Formula	Space group	Method	Result
barium gallium germanide (Ba₂GaGe₃)	Fmmm	DFT (r2SCAN)	electrons per atom (filled shells, Ba 5p) 6.0; band centre from the Fermi level (filled shells, Ba 5p) -13.80 eV; electrons per atom (filled shells, Ga 4s) 1.2; band centre from the Fermi level (filled shells, Ga 4s) -7.07 eV; electrons per atom (filled shells, Ga 4p) 2.5; band centre from the Fermi level (filled shells, Ga 4p) -3.39 eV
C₁₄H₈ClCuN₄	P2/c	r2SCAN+rVV10	electrons per atom (filled shells, H 1s) 0.6; band centre from the valence band top (filled shells, H 1s) -7.58 eV; electrons per atom (filled shells, Cl 3p) 5.6; band centre from the valence band top (filled shells, Cl 3p) -4.08 eV
C₁₅H₉NO₆	P2₁/m	r2SCAN+rVV10	electrons per atom (filled shells, C 2p) 2.6; band centre from the valence band top (filled shells, C 2p) -5.37 eV; electrons per atom (filled shells, H 1s) 0.6; band centre from the valence band top (filled shells, H 1s) -6.44 eV; electrons per atom (filled shells, O 2p) 4.4; band centre from the valence band top (filled shells, O 2p) -4.43 eV
C₂₀H₂₅NO₄	P1	r2SCAN+rVV10	electrons per atom (filled shells, N 2p) 3.5; band centre from the valence band top (filled shells, N 2p) -4.41 eV
lanthanum yttrium iridium germanide (LaYIr₂Ge₄)	Immm	DFT (r2SCAN)	electrons per atom (filled shells, La 5d) 2.1; band centre from the Fermi level (filled shells, La 5d) -2.51 eV; electrons per atom (filled shells, La 4f) 0.2; band centre from the Fermi level (filled shells, La 4f) -1.88 eV; electrons per atom (filled shells, Y 4d) 2.2; band centre from the Fermi level (filled shells, Y 4d) -2.99 eV
Ag₂CdBr₂Cl₂	Pmn2₁	r2SCAN+rVV10	electrons per atom (filled shells, Ag 4d) 9.9; band centre from the valence band top (filled shells, Ag 4d) -2.18 eV; electrons per atom (filled shells, Cd 4d) 10; band centre from the valence band top (filled shells, Cd 4d) -7.83 eV; electrons per atom (filled shells, Br 4p) 5.6; band centre from the valence band top (filled shells, Br 4p) -2.33 eV
intermetallic TiTaRhAu	P4mm	DFT (r2SCAN)	electrons per atom (filled shells, Ti 3d) 2.9; band centre from the Fermi level (filled shells, Ti 3d) -1.84 eV; electrons per atom (filled shells, Ta 5d) 3.9; band centre from the Fermi level (filled shells, Ta 5d) -2.48 eV; electrons per atom (filled shells, Rh 4d) 8.3; band centre from the Fermi level (filled shells, Rh 4d) -2.84 eV
scandium iron phosphide (ScFeP)	P2₁/m	DFT (r2SCAN)	electrons per atom (filled shells, Sc 3d) 2.1; band centre from the Fermi level (filled shells, Sc 3d) -2.79 eV; electrons per atom (filled shells, Fe 3d) 6.8; band centre from the Fermi level (filled shells, Fe 3d) -2.65 eV; electrons per atom (filled shells, P 3p) 4.0; band centre from the Fermi level (filled shells, P 3p) -4.55 eV
palladium tin antimonide (Pd₈Sn₂Sb)	Immm	DFT (r2SCAN)	electrons per atom (filled shells, Sb 5s) 1.6; band centre from the Fermi level (filled shells, Sb 5s) -10.31 eV; electrons per atom (filled shells, Sb 5p) 3.2; band centre from the Fermi level (filled shells, Sb 5p) -4.62 eV
ScPtGe	P63mc	DFT (r2SCAN)	electrons per atom (filled shells, Sc 3d) 1.8; band centre from the Fermi level (filled shells, Sc 3d) -2.35 eV; electrons per atom (filled shells, Pt 5d) 9.0; band centre from the Fermi level (filled shells, Pt 5d) -3.77 eV; electrons per atom (filled shells, Ge 4s) 1.4; band centre from the Fermi level (filled shells, Ge 4s) -9.18 eV
titanium tantalum copper silicide (TiTaCu₂Si₄)	P4mm	DFT (r2SCAN)	electrons per atom (filled shells, Ti 3d) 3.2; band centre from the Fermi level (filled shells, Ti 3d) -2.04 eV; electrons per atom (filled shells, Ta 5d) 4.4; band centre from the Fermi level (filled shells, Ta 5d) -2.98 eV; electrons per atom (filled shells, Cu 3d) 9.7; band centre from the Fermi level (filled shells, Cu 3d) -3.87 eV
CsGaBP2O8(OH)	P21/c	DFT (r2SCAN)	electrons per atom (filled shells, O 2p) 5.0; band centre from the valence band top (filled shells, O 2p) -2.95 eV
intermetallic CsKCa₂Bi₂	P4mm	r2SCAN+rVV10	electrons per atom (filled shells, Bi 6p) 4.9; band centre from the valence band top (filled shells, Bi 6p) -0.53 eV
Pd5CuAg4	P4/mmm	DFT (r2SCAN)	electrons per atom (filled shells, Pd 4d) 9.5; band centre from the Fermi level (filled shells, Pd 4d) -2.10 eV; electrons per atom (filled shells, Cu 3d) 9.8; band centre from the Fermi level (filled shells, Cu 3d) -2.12 eV; electrons per atom (filled shells, Ag 4d) 9.8; band centre from the Fermi level (filled shells, Ag 4d) -4.33 eV
Rb₃PaGe₂O₈	P-3m1	DFT (r2SCAN)	electrons per atom (filled shells, Ge 4s) 0.6; band centre from the valence band top (filled shells, Ge 4s) -7.92 eV; electrons per atom (filled shells, Ge 4p) 1.0; band centre from the valence band top (filled shells, Ge 4p) -3.73 eV; electrons per atom (filled shells, O 2p) 4.9; band centre from the valence band top (filled shells, O 2p) -2.18 eV
thallium zirconium tungsten oxide (Tl₂ZrW₃O₁₂)	C2	DFT (r2SCAN)	electrons per atom (filled shells, W 5d) 3.1; band centre from the valence band top (filled shells, W 5d) -4.04 eV; electrons per atom (filled shells, O 2p) 4.8; band centre from the valence band top (filled shells, O 2p) -2.23 eV